{"compound": "GaN", "space_group": "P63mc", "system": "ordered alloy with Sc on 1 of 2 Ga sites, wurtzite structure, neutral GaScN2 cell of symmetry P3m1, Sc fills whole (0001) planes, in shear on (10-10) along [-12-10], other stresses relaxed", "method": "RPBE", "τ_true(γ = 1.4%) [GPa]": 0.94, "τ_true(γ = 3.5%) [GPa]": 2.31, "τ_true(γ = 7%) [GPa]": 4.41, "τ_true(γ = 10.5%) [GPa]": 6.12, "τ_true(γ = 14%) [GPa]": 7.36, "τ_true(γ = 17.5%) [GPa]": 8.06}
{"compound": "GaAs (F-43m) with Si on 6.25% of the Ga sites (1.4×10²¹ cm⁻³)", "system": "periodic array of neutral dopants, at the undoped r2SCAN lattice, no spin-orbit coupling", "method": "TASK on r2SCAN geometries", "remark": "the same calculation in HSE06 missed its lab check", "optical band gap widening of the undoped host with the same number of electrons in the rigid-band model [eV]": 0.910, "optical effective mass of the undoped host in the rigid-band approximation at the same electron concentration [m₀]": 0.239, "unscreened plasma frequency ħω_p (rigid-band model of the undoped host, same electron density) [eV]": 2.82}
{"compound": "baddeleyite (zirconium(IV) oxide)", "system": "Rh atom occupying a Zr lattice site, net spin moment: 1 μB for charge 0, 0 μB for charge -1", "method": "HSE06 + one-dimensional multiphonon theory", "remark": "the host also self-traps holes; from an extrapolated curve; other routes probably dominate; such values missed their lab check badly, and real capture can be far faster", "hole-capture cross section of the -1 charge state at room temperature, direct multiphonon process [cm²]": 6.4e-18, "hole-capture cross section of the -1 charge state at 150 K, direct multiphonon process [cm²]": 6.6e-18, "hole-capture cross section of the -1 charge state at 450 K, direct multiphonon process [cm²]": 1.1e-17, "hole capture coefficient C_p at room temperature by direct multiphonon capture, initial charge state -1 [cm³/s]": 4.1e-11, "thermal activation energy of σ_p near 300 K, hole capture by the defect in charge state -1 [eV]": 0.02}
{"compound": "Cu(hfac)2 adsorbed on Cu(111)", "system": "hfac: hexafluoroacetylacetonate", "method": "detailed balance with unit sticking on optB88-vdW//rev-vdW-DF2", "remark": "the same calculation in rev-vdW-DF2 missed its lab check on binding energies", "lg(k_des/s⁻¹) at T = 200 °C": -3.8, "lg(k_des/s⁻¹) at T = 300 °C": -0.1, "lg(k_des/s⁻¹) at T = 400 °C": 2.4}
{"compound": "aqueous [MoO2(HPO4)(OH)(H2O)2]⁻", "system": "distorted octahedral, singlet, ligand bound by 1 phosphoryl O, protonated at phosphoryl O; ligand, in any protonation state: phosphate", "method": "ωB97M-V/SMD//B3LYP-D4 with no outer waters", "highest occupied molecular orbital (HOMO) energy [eV]": -10.163, "E(LUMO) (may correspond to a diffuse state) [eV]": 0.170, "Gibbs energy of solvation in a continuum solvent [kJ mol⁻¹]": -308.9, "electric dipole moment with respect to the center of mass [D]": 7.53}
{"compound": "OH-terminated amorphous Al₂O₃ (7.2 OH nm⁻²)", "system": "C atom (in C12H33HfN4; bonded to 3 H and C; 3.8 Å above the adsorbate-free surface's top heavy atom; one of 3 alike) of reacted Hf(NEtMe)4 (turned into C12H33HfN4 (with H from the slab, on O)), adsorbate coverage of 0.45 per nm²", "method": "PBEsol ΔSCF on r2SCAN+rVV10 geometries", "remark": "its lab check passed, but had no case like this; one small patch, and a learned potential made the glass; the surface is metastable, as it has a lower form; other products may be lower", "E_B(C 1s) (adsorbate-free surface E_vac = 0, calibrated to one experimental line) [eV]": 290.09}
{"compound": "Pd (palladium)", "space_group": "Fm-3m", "system": "slip by 1/6[11-2] on (111), ε_zz = −3% (z ∥ plane normal), enthalpy at the corresponding fixed σ_zz", "method": "r2SCAN", "slip vector magnitude [Å]": 1.596}
{"compound": "otherwise clean Si(001)-2×1 with its in-plane lattice constant strained by −1.5%", "system": "reaction SiH2* → SiH* + H* (decomposition of an adsorbed fragment; the group's H moves to a surface Si atom that is bonded to its site) bridging neighbouring atoms of two dimers in one row (Si and Si), 2.29 nm² supercell", "method": "transition-state theory on r2SCAN+rVV10", "remark": "this method missed its lab check on barriers; a spin crossing wasn't calculated; a state with two lone dangling bonds may have a lower, spin-polarized form", "common logarithm of the reaction rate constant over the barrier (s⁻¹) at T = 400 °C": 5.7, "common logarithm of the reaction rate constant over the barrier (s⁻¹) at T = 600 °C": 7.4, "common logarithm of the reaction rate constant over the barrier (s⁻¹) at T = 800 °C": 8.4, "common logarithm of the reaction rate constant over the barrier (s⁻¹) at T = 1000 °C": 9.2}
{"compound": "interstitial H in amorphous InGaZnO4", "system": "168-atom sample no. 1, Fermi level at the conduction band minimum, against ½H2", "method": "DD-PBE0", "remark": "a learned potential made the glass; not checked against measurements", "minimum formation energy among the sites for charge +1 [eV]": -0.70, "formation energy at the energetically preferred site for net charge -1, taking only the hydride form for the -1 state [eV]": 0.12}
{"compound": "O vacancy in the near-interface region of SiO₂ on polar-face 4H-SiC", "system": "0.9 Å into the amorphous SiO2 from interface 1, the Si face, (0001), of 4H-SiC against SiO2, total charge 0, reaction: Si-Si + H2 → Si-H + H-Si", "method": "r2SCAN + transition-state theory with a kT/h prefactor", "remark": "one path at one site in one model; may include a change elsewhere in the stack; not checked against measurements", "log10 of the ZPE-corrected forward rate constant in s⁻¹ at 125 °C": -5.2, "log10 of the ZPE-corrected forward rate constant in s⁻¹ at 400 °C": 2.4, "log10 of the ZPE-corrected reverse rate constant in s⁻¹ at 125 °C": -15.3, "log10 of the ZPE-corrected reverse rate constant in s⁻¹ at 400 °C": -3.6}
{"compound": "bare W(110)", "system": "reaction Hf(NO3)4 → HfN4O12* (with its ring open) at a full inhibitor layer of aniline (bound by aniline → C6H6N* + ½ H2; 2.0 per nm²), less one molecule per cell,, 1.48 nm² cell, gas at 10 Pa", "method": "transition-state theory on rev-vdW-DF2//r2SCAN+rVV10", "remark": "not checked against measurements; an upper limit; other bonds change too; the adsorbed precursor is ionized, so this holds only at about one per cell; with estimated vibrations", "log10 of the net rate per site in s⁻¹ at 150 °C, for this reaction in the absence of competing ones": 4.1, "log10 of the net rate per site in s⁻¹ at 250 °C, for this reaction in the absence of competing ones": 4.0, "log10 of the net rate per site in s⁻¹ at 350 °C, for this reaction in the absence of competing ones": 4.0}
{"compound": "Ru (hcp)/HfN (rock salt, 4 atomic layers)/Ru (hcp) stack in the (0001)/(001)/(0001) orientation", "system": "stack listed bottom to top, 5:3:5 surface unit cells, maximum strain 2.3%, twist between close-packed rows of successive crystals 14° then 14°", "method": "LAK + Landauer transport", "remark": "the same calculation in r2SCAN missed its lab check on sharp joins of pure metals; an idealized interface", "AR [fΩ m²]": 3.58, "mean electron reflection probability [%]": 85.9, "Landauer conductance per unit area [×10¹⁵ S/m²]": 0.2402}